Ti3ZnC in Pm-3m by SG4 -> formation enthalpy -0.53 eV atom⁻¹
Ag2RhCu in P4mm by WC -> calculated band-gap energy 0.00 eV
Cd6S3Se2Te in P31m by Stillinger-Weber (force field) -> elastic stiffness constant C44 30.63 GPa, polycrystalline Poisson's ratio ν (Hill average) 0.250, longitudinal sound velocity vl (polycrystalline) 4.293 km s⁻¹, S-wave velocity of the polycrystalline material 2.478 km s⁻¹, elastic Debye temperature θD 272.4 K
ZnAl2GeO6 in P-3m1 by r2SCAN0 -> calculated min. direct gap 1.652 eV
Fr2CuAgS4 in Amm2 by HISS -> bulk elastic modulus 17 GPa
Au2InSn in I-4m2 by TM -> DOS near EF (about ±0.2 eV) 0.361 states/eV per atom, ⟨vF⟩ 10.37 10⁵ m/s
ZnThN2 in Pmmn by PET-OMat-S+D3(BJ) (machine-learned potential) -> formation enthalpy -0.97 eV atom⁻¹
K2Bi2O2SSe in P4mm by BEEF-vdW -> calculated min. direct gap 0.924 eV
TiMo2Nb3C3 in R3 by GGA-PBEsol -> formation enthalpy -0.48 eV atom⁻¹
Al4P3Bi in R3m by PET-MAD-S 1.6 (machine-learned potential) -> elastic stiffness constant C44 33.78 GPa, polycrystalline Poisson's ratio ν (Hill average) 0.275, longitudinal sound velocity vl (polycrystalline) 5.648 km s⁻¹, S-wave velocity of the polycrystalline material 3.144 km s⁻¹, elastic Debye temperature θD 366.6 K
TaNiSi in F-43m by HSE -> DOS near EF (about ±0.2 eV) 0.497 states/eV per atom, ⟨vF⟩ 5.244 10⁵ m/s, Hill-averaged shear modulus GH 83.67 GPa, polycrystalline Young's modulus (Hill) 221.0 GPa, elastic stiffness constant C11 308.7 GPa, elastic stiffness constant C12 153.4 GPa
CsRbSbF5 in Amm2, +1.6% biaxial strain in the (100) plane by optB88-vdW -> calculated band-gap energy 4.75 eV
Zr2CO in P4mm by GGA-PBEsol -> elastic stiffness constant C33 468.8 GPa, elastic stiffness constant C44 64.60 GPa, polycrystalline Poisson's ratio ν (Hill average) 0.290, longitudinal sound velocity vl (polycrystalline) 7.219 km s⁻¹, S-wave velocity of the polycrystalline material 3.926 km s⁻¹, elastic Debye temperature θD 565.8 K
Ni3Cu in P4/mmm by GGA-PBEsol -> net magnetization 0.40 μB/atom
HfTaPd10 in C2/m by GGA-PBEsol -> bulk elastic modulus 207 GPa
Ba2AsCl in R-3m by PET-OMAD-S (machine-learned potential) (remark: without LO-TO splitting) -> maximum zone-center phonon frequency (no LO-TO splitting) 145 cm-1
HfNi2Cu in I4/mmm by GGA-PBEsol -> volume per atom 12.9 Å³/atom
silver aluminate in Pna21 by SevenNet-0 (machine-learned potential) -> lowest zone-center optical phonon frequency (negative if imaginary) 33.85 cm-1
Sb2SSeTe in P21/m, +1% biaxial strain in the (010) plane by MACE-MPA-0+D3(BJ) (machine-learned potential) -> volume per atom 28.1 Å³/atom
ordered Si0.875Ge0.125 in P-43m by HSE (remark: doubtful: it includes the strain energy of another functional's geometry) -> mixing enthalpy (reference states: Ge and Si, both in space group Fd-3m) 5.628 meV atom⁻¹
TaV2Pd2 in Fmmm by HSE -> volume per atom 14.8 Å³/atom
AgInRuH6 in P312 by GGA-PBEsol -> volume per atom 9.8 Å³/atom
In2GaAs3 in I-4m2 by DFT-LDA -> volume per atom 25.8 Å³/atom
Cu2ZnCl4 in P-42m by MS-B86bl -> hole conductivity effective mass (directional harmonic mean) 2.348 m_0